Simulation summary

- isolated slab with 12 metal-atom layers built from bulk ferroelectric Pca21 Hf₀.₅Zr₀.₅O₂ in the (101) orientation, P along c, Hf and Zr ordered on alternate planes, 1×2 in-plane supercell, transfer of 1 O²⁻ per 74 Å² from the negative side to the positive side: r²SCAN+rVV10 (remark: not checked against measurements) layer-resolved ECoN, cation layer 1 from the positive (P+) polar surface 4.8, layer-resolved ECoN, cation layer 2 from the positive (P+) polar surface 6.2, layer-resolved ECoN, cation layer 3 from the positive (P+) polar surface 6.7, layer-resolved ECoN, cation layer 4 from the positive (P+) polar surface 6.8, layer-resolved ECoN, cation layer 5 from the positive (P+) polar surface 6.8, layer-resolved ECoN, cation layer 6 from the positive (P+) polar surface 6.8